Q: What does PBE0-D3(BJ)//ωB97X-D3(BJ) give for the gas-phase dissociative electron attachment e⁻ + La(vinyl)3 → La(vinyl)2⁻ + C2H3 (remark: not checked against measurements)?
A: The thermochemical threshold energy at 0 K is 2.68 eV.